First-principles data

At the HSE06 level, orthorhombic Mo3Ru4Al (Cmmm) (on the lattice of Ta3Ru4Al) shows a computed band gap of 0.00 eV.
At the HSE06 level, Cs2GeCl6 (Fm-3m) shows a computed band gap of 3.60 eV.
At the r2SCAN+rVV10 level, tetragonal Au3AgZn2 (P4/mmm) shows a computed band gap of 0.00 eV.
At the WC level, monoclinic Zr5Mo (C2/m) shows a computed band gap of 0.00 eV.